Computed values

zinc blende AlN with Zn on 4.17% of the cation sites and Ta on 2.08% of the cation sites, stress-free, one quasi-random Al45Zn2TaN48 cell
functional: r2SCAN+rVV10
remark: not checked against measurements
relative energy with respect to the wurtzite phase: 57.0 meV per formula unit

one V atom on suspended single-layer 1H-WS2 containing one W vacancy
functional: HSE06+rVV10 on r2SCAN+rVV10 geometries
remark: the same calculation in r2SCAN+rVV10 missed its lab check
depth of the deepest binding site below the free-atom energy (positive if bound): 11.63 eV
energy of the transition state for crossing the sheet, with the free atom as zero: -5.64 eV
energy of the lowest-energy site referenced to the adatom on the pristine sheet: -10.11 eV
ETS for penetration vs. adatom on the pristine sheet: -4.12 eV

loss of the CH3C(O)CHC(CH2)O ligand from adsorbed Rh(CH3C(O)CHC(CH2)O)(CO)2, giving Rh(CO)2* + CH3C(O)CHC(CH2)O*, on Rh(111)
functional: harmonic transition-state theory on rev-vdW-DF2
remark: this method missed its lab check on barriers; DFT didn't follow the whole path
log10(kf/s⁻¹) at 200 °C: 3.4
log10(kf/s⁻¹) at 300 °C: 5.2
log10(kf/s⁻¹) at 400 °C: 6.5
common logarithm of the rate constant of the back reaction in s⁻¹ per site, at 300 °C and unit coverages: 8.1

pristine TiN(100), reaction Ru(EtCp)(dmpd) → Ru(dmpd)* + EtCp* (Ru(EtCp)(dmpd) = (2,4-dimethylpentadienyl)(ethylcyclopentadienyl)ruthenium), supercell area 1.16 nm², p_gas = 10 Pa
functional: transition-state theory on optB88-vdW//r2SCAN+rVV10
remark: r2SCAN+rVV10 missed its lab check on sticking probabilities; a higher saddle may lie on the way; a lower path may exist; crowded by its periodic images; with estimated vibrations
log10 of the surface reaction rate constant relative to the adsorbed state, k in s⁻¹, T = 250 °C: 0.6

solid Cu(C7H10)(tfac) (C7H10 has SMILES C=C(C)C#CCC), molecular solid crystallizing in P-1, primitive cell containing 2 formula units
functional: PBE0-D4//rev-vdW-DF2
remark: the same calculation in rev-vdW-DF2 missed its lab check on differences between like compounds; melting and decomposition are ignored; this method overstates metal-organics' vapor pressures, on average over tenfold
decadic logarithm of the saturation pressure p_sat in Pa at 25 °C: -0.3
decadic logarithm of the saturation pressure p_sat in Pa at 50 °C: 1.2
decadic logarithm of the saturation pressure p_sat in Pa at 100 °C: 3.4
decadic logarithm of the saturation pressure p_sat in Pa at 150 °C: 5.1
subl. temp. (VP = 1 mmHg): 343 K

amorphous In-Ga-Zn oxide (In:Ga:Zn = 2:1:2), O atom (bonded to 2 In and 2 Ga at 1.89 to 2.27 Å), defect-free, quenched sample 4
functional: HSE06 on r2SCAN geometries
remark: such values missed their lab check; a learned potential made the glass
oxygen-17 quadrupolar coupling C_Q: -2.64 MHz

p(2×1)-O/Mo(110) (0.5 ML, threefold hollow), Si atom (in C3H9Si; bonded to 3 C, and to O of the surface) of reacted SiMe3(OMe) (split into C3H9Si (on O) and CH3O (on Mo)), adsorbed at an areal density of 0.89/nm²
functional: r2SCAN on r2SCAN+rVV10 geometries
remark: other products may be lower
net Bader charge of the silicon atom in the ground state: 2.88 e
Bader atomic charge q(Si) in the core-hole final state, hole charge counted: 2.19 e
number of electrons gained by the adsorbate on core-hole formation from Bader analysis, which overestimates the charge transfer: 0.43

Cu(111) with adsorbed CCCH2O
functional: rev-vdW-DF2
q_ads (Bader): -1.03 e
work function change upon adsorption at one adsorbate per 0.9 nm²: -0.44 eV
highest-frequency harmonic mode of the adsorbate: 2922 cm-1

cubic Ir (iridium) (Fm-3m), interstitial chlorine diffusion
functional: RPBE on rescaled r2SCAN geometries
remark: not checked against measurements; the small cell strains the interstitial, raising its energy; the small cell strains the saddle, raising its energy
classical energy barrier to three-dimensional migration (no ZPE): 1.90 eV
3D diffusion barrier with r2SCAN zero-point correction: 1.87 eV

amorphous SiO2 containing one OH for every six silicon atoms (simulated as Si36O75H6), one CO molecule, one supercell's bottleneck, ring window of 7 Si + 7 O atoms, centered 2.08 Å from the nearest atom of the guest-free host, minimum contact distance d(O–O) = 2.45 Å
functional: PBE0-D3(BJ) on r2SCAN+rVV10 geometries
remark: not checked against measurements; the glass is a bond-switching model
permeation activation energy EP (maximum along the most favorable pathway through the glass, measured from the free gas): 1.05 eV
migration barrier from the lowest-energy site to the highest saddle point on the most favorable path through the glass: 1.31 eV

reduced-density amorphous InGaZnO4 (ρ = 5.24 g cm⁻³), O atom (of a hydroxyl; neighbours In at 2.22 Å (which has 5 O), In at 2.25 Å (6 O), In at 2.30 Å (5 O); H at 0.969 Å; 0.97 Å from the defect) at interstitial H (charge +1; as a hydroxyl; nearest metals In at 2.6 Å, In at 2.7 Å, In at 2.7 Å, Zn at 2.7 Å and Zn at 3.6 Å), spectral broadening 1 eV, measured ZnO peak used as the energy calibration standard
functional: LAK with a full core hole on r2SCAN geometries
remark: not checked against measurements; a learned potential made the glass
σ_peak (O K-edge absorption, 1st of 3 peaks): 1.57 Mb
oxygen K-edge photoabsorption cross section at peak 2 of 3: 0.70 Mb
O K-edge XANES intensity at the top of peak 3 of 3 (as a cross section): 0.75 Mb

Ru(10-15) with adsorbed CCHCHCHC
functional: RPBE//rev-vdW-DF2
remark: the same calculation in rev-vdW-DF2 missed its lab check
E_form using CH4 gas and H2 gas as references: 5.37 eV

hexagonal GaN (gallium(III) nitride) (P6_3mc), substitutional P solute on the N site at the (0001) deformation fault (I2), defect charge of 0
functional: r²SCAN
Bader charge on P at the site closest to the fault plane: -1.09 e
nearest-neighbor distance of P on the site nearest the fault plane: 2.198 Å
phosphorus Bader net charge away from the fault (bulk-like site): -1.11 e
nearest-neighbor distance of P far from the fault: 2.199 Å
V_rel (far from the fault): 14.4 Å^3

180° polarization domain wall on the (010) plane of orthorhombic HfO2 (space group No. 29, Pca2_1), tetragonal distortion pattern preserved, polar layers offset by half a unit cell, strain perpendicular to the polar axis of 0% along a and -3% along b
functional: HSE06 on r2SCAN+rVV10 geometries
remark: not checked against measurements
calculated band gap Eg (of a single domain, on the supercell's k-mesh): 6.07 eV
calculated band gap Eg (with the walls, on the supercell's k-mesh): 6.02 eV
valence-band edge shift with respect to the single domain: 0.08 eV
conduction band minimum relative to that of a single domain: 0.02 eV

diamond cubic Si (Fd-3m), Ru on Si's site, neutral, 1e20 defects/cm³
functional: PBEsol (partly with r2SCAN force constants) + T-matrix and Boltzmann transport
remark: the same calculation in r2SCAN missed its lab check; from a small supercell, whose images affect the defect strongly
avg. phonon-defect scattering rate (ΔIFC only, f = 1 THz): 0.035 ns⁻¹
avg. phonon-defect scattering rate (ΔIFC only, f = 1.5 THz): 0.19 ns⁻¹
avg. phonon-defect scattering rate (ΔIFC only, f = 2 THz): 0.71 ns⁻¹
avg. phonon-defect scattering rate (ΔIFC only, f = 3 THz): 37 ns⁻¹
avg. phonon-defect scattering rate (ΔIFC only, f = 4 THz): 88 ns⁻¹
avg. phonon-defect scattering rate (ΔIFC only, f = 6 THz): 71 ns⁻¹

one In atom filling a single Si vacancy in the top atomic layer of the Si-terminated (011) facet of IrSi, b < a < c setting
functional: rev-vdW-DF2
z(In) − z(top atoms of clean surface): 0.60 Å
displacement Δr of In from its nominal lattice site: 0.61 Å
shortest In–Ir distance: 2.71 Å
shortest In–Si distance: 2.91 Å
q_Bader(In): 0.57 e
Δr_max (host atoms): 0.22 Å

the gas-phase reaction WCl3(NH2)3 → WCl3(NH2)2 + NH2
functional: ωB97M(2)//PBE0-D3(BJ)
remark: not checked against measurements
BDE at 298 K: 223.2 kJ/mol

solid B3N3H3Br3 (SMILES BrB1NB(Br)NB(Br)N1), 4 formula units per primitive unit cell of the Pnma molecular crystal
functional: rev-vdW-DF2
remark: this method missed its lab check on differences between like compounds; this functional's sublimation energies depend on the pseudopotentials
electronic sublimation energy (no vibrational corrections): 94.7 kJ/mol
subl. enthalpy (298 K): 91.1 kJ/mol
intermolecular cohesive energy (molecules fixed in their crystal conformation): 96.1 kJ/mol
single-molecule energy change on optimisation in vacuo from the solid-state geometry: -1.3 kJ/mol

amorphous SiO2 surface bearing 4.1 OH groups per nm², reaction O-H* + Ta(NMe2)5 → O-Ta(NMe2)4* + HNMe2 (Ta(NMe2)5 = pentakis(dimethylamido)tantalum) at a full inhibitor layer of bis(dimethylamino)dimethylsilane (bound by SiMe2(NMe2)2 + H* → SiC4H12N* + C2H7N; 2.1 per nm²), less one molecule per cell,, supercell area 1.45 nm², p_gas = 10 Pa
functional: transition-state theory on rev-vdW-DF2//r2SCAN+rVV10
remark: not checked against measurements; one patch of a glass that a learned potential made; the reference layer relaxed to a lower form; the slab has a lower form; with estimated vibrations
common logarithm of the net per-site reaction rate in s⁻¹ at 150 °C, competition from other reactions ignored: 1.2
common logarithm of the net per-site reaction rate in s⁻¹ at 250 °C, competition from other reactions ignored: 0.7
common logarithm of the net per-site reaction rate in s⁻¹ at 350 °C, competition from other reactions ignored: 0.0

aqueous reaction of HF plus H3O⁺ with SiF3-OB(OH)2 (a cluster representing borosilicate glass) that breaks the Si-O bond, reactants plus 3 explicit H2O, preformed etchant complex conc. 1 M, associative mechanism
functional: LC-ωPBE-D3(BJ)/SMD//B3LYP-D4
remark: this method missed its lab check; a structure keeps a stray imaginary mode
free energy of the second transition state (Si–O bond formation and hydrogen transfer) with respect to the isolated reactants at 25 °C: 35.9 kJ/mol

HfZrO4 (Pc), Si on Hf's site, polar orthorhombic phase, Hf and Zr in alternate (001) planes, charge 0, C1 symmetry
functional: HSE06 at r2SCAN's lattice
remark: the structure may be metastable in r2SCAN
⟨d(Si–O)⟩ over 3 O neighbors of the defect Si: 1.625 Å

wurtzite AlN with Er on 33.3% of the cation sites, stress-free, one quasi-random Al32Er16N48 cell, single domain
functional: r²SCAN
remark: the same calculation in r2SCAN+rVV10 missed its lab check
33 component of the piezoelectric strain tensor d: 15.8 pm/V
31 component of the piezoelectric strain tensor d: -6.7 pm/V
15 component of the piezoelectric strain tensor d: -4.3 pm/V
thin-film piezoelectric coefficient d33,f along c, substrate-clamped: 8.72 pm/V

free-standing monolayer WSe2 (2H) under 2% biaxial tension
functional: r2SCAN+rVV10 + SOC
remark: such values missed their lab check
valence band edge position relative to vacuum: -5.17 eV

hydrogen transfer from adsorbed CH2NH to the Si-terminated (10-11) surface of hexagonal MoSi2 to form adsorbed CHNH
functional: optB88-vdW//rev-vdW-DF2
remark: the same calculation in rev-vdW-DF2 missed its lab check
activation energy from the adsorbed reactant: 1.08 eV
apparent activation barrier, referenced to the gas-phase reactant: -1.02 eV

bulk solid phase of SnO2 (P42/mnm), etch reaction SnO2(s) + 4 CH3OH(g) → Sn(OCH3)4(g) + 2 H2O(g)
functional: ωB97M-V//r2SCAN+rVV10
remark: only r2SCAN+rVV10 has a lab check's verdict
overall reaction energy per atom removed: 2.17 eV

neutral Se atom interacting with a neutral I atom in vacuum, lowest electronic state found, interaction energy divided by the bare nuclear Coulomb repulsion
functional: scalar-relativistic r2SCAN
remark: not checked against measurements
screening function of the repulsive pair potential at 1.3 Å: 0.00324
screening function of the repulsive pair potential at 1.4 Å: 0.00233
screening function of the repulsive pair potential at 1.5 Å: 0.00163
screening function of the repulsive pair potential at 1.6 Å: 0.00109
screening function of the repulsive pair potential at 1.8 Å: 0.000397
screening function of the repulsive pair potential at 2 Å: 2.77e-05

Cl_O in a stack of (010)-oriented m-ZrO2 between (001)-oriented TiN electrodes, 2.3 Å from the terminating plane of the electrode at interface 1, local bonding 1 Ti + 2 Zr, density per area 9.2×10¹³ cm⁻²
functional: HSE06
remark: one site in one model; includes another atom's leaving its site
number of electrons transferred from the defect to the electrode (Bader): 0.43
Q_Bader(Cl): -0.73 e

non-crystalline In–Ga–Zn oxide with [In]:[Ga]:[Zn] = 3:1:1, Ga atom (bonded to 4 O; 3.76 Å from the defect) at an O vacancy (charge +2; the missing O was bonded to 2 In and 2 Zn; nearest metals Zn at 2.2 Å, Zn at 2.7 Å, In at 2.9 Å, Ga at 3.1 Å and Ga at 3.1 Å)
functional: LAK on r2SCAN geometries
remark: such values missed their lab check; a learned potential made the glass
C_Q (e²qQ/h) of ⁷¹Ga: 23.1 MHz

gaseous VI2⁺, triplet, cation of: vanadium diiodide
functional: ωB97X-D3(BJ)
ZPVE: 0.045 eV

gaseous W(NH2)3, name: triamidotungsten
functional: ωB97M-V//ωB97X-D3(BJ)
weight of W-centered 5d orbitals in the relaxed anion's excess-electron orbital: 40 %
weight of W-centered 6s orbitals in the relaxed anion's excess-electron orbital: 36 %
excess-electron orbital weight outside the occupied free-atom shells (relaxed anion): 17 %
RMS orbital radius of the additional electron in the relaxed negative ion: 2.8 Å

wurtzite cadmium sulphide (P6_3mc), fluorine-for-sulfur substitution
functional: DD-RSH-CAM
nearest-neighbour distance dNN of F (neighbour: Cd), charge -1: 2.21 Å
Δr(F) from the lattice site, q = -1: 1.37 Å

dissociative electron capture by gaseous CFBr2 to give CFBr + Br⁻
functional: CCSD(T)//ωB97X-D3(BJ)
remark: not checked against measurements
thermochemical threshold at 0 K: -1.43 eV